At the r2SCAN+rVV10 level, the (0001) surface of FrHf2N3 in P-3m1 (another cut) (remark: may be polar) shows a surface energy of 1.95 J/m2.